Calculated properties

| Formula | System | Method | Remark | Result |
|---|---|---|---|---|
| β-Ga2O3 (C2/m) with 4.17% W occupancy of the Ga sublattice (N_W = 1.6×10²¹ cm⁻³) | periodic array of neutral dopants, site beside 6 O, at the undoped r2SCAN lattice, site symmetry m | DFT-r2SCAN | not checked against measurements; dopant states pin the Fermi level, so the carrier count is an estimate | change from spin-orbit coupling in the Fermi level's depth in the band (undoped host with as many electrons in rigid bands) 0.000 eV |
| hexagonal ZnO (P63mc) with Al substituting for 6.25% of the Zn atoms (2.6×10²¹ cm⁻³) | periodic charge-neutral doping, pristine r2SCAN lattice constants | DFT-r2SCAN | not checked against measurements | change from spin-orbit coupling in the Fermi level's depth in the band (undoped host with as many electrons in rigid bands) 0.000 eV |
| As-site-doped GaAs (F-43m) with 8.1×10²⁰ C atoms per cm³ (3.7% of that sublattice) | periodic charge-neutral doping, pristine r2SCAN lattice constants | DFT-r2SCAN | not checked against measurements | change from spin-orbit coupling in the Fermi level's depth in the band (undoped host with as many holes in rigid bands) 0.097 eV |
| Ge (Fd-3m) doped with 0.781 at.% substitutional Ga (3.4×10²⁰ cm⁻³) | periodic array of neutral dopants, at the undoped r2SCAN lattice, conduction band edge taken at L | DFT-r2SCAN | not checked against measurements | change from spin-orbit coupling in the Fermi level's depth in the band (undoped host with as many holes in rigid bands) 0.088 eV |